DFT results

beta-gallia, Li<sub>Ga</sub>-Li<sub>i</sub> associate, charge 0, spin 1/2, on the Ga site with 4 O at a mean 1.84 Å, about C1 symmetry, nucleus: Ga with 4 O at 1.82 to 1.86 Å, 3.31 Å from the atom with the most spin by PBEsol on HSE06 geometries (remark: a lower, rearranged state exists; the isotropic part lacks core polarization) → ⁶⁹Ga isotropic hyperfine coupling -23.4 MHz, Ga-69 dipolar hyperfine constant A<sub>dip</sub> (A∥ = A<sub>iso</sub> + 2A_dip) 0.69 MHz
gallium(III) nitride, Mn<sub>Ga</sub>-V<sub>N</sub> associate, charge +1, spin 2, about Cs symmetry, nucleus: Ga with 4 N at 1.94 to 1.96 Å, 3.13 Å from the atom with the most spin, mean of 2 alike by PBEsol on HSE06 geometries (remark: the isotropic part lacks core polarization) → ⁶⁹Ga isotropic hyperfine coupling 20.7 MHz, Ga-69 dipolar hyperfine constant A<sub>dip</sub> (A∥ = A<sub>iso</sub> + 2A_dip) 1.35 MHz